According to DFT-PBEsol, a 5-atom In cluster on monolayer WSe2 (unreacted with the surface) (remark: the same calculation in r2SCAN+rVV10 missed its lab check; a larger cell may hold a lower, longer shape) has an energy of the heaped or upright form less the flat-lying form of -0.09 eV.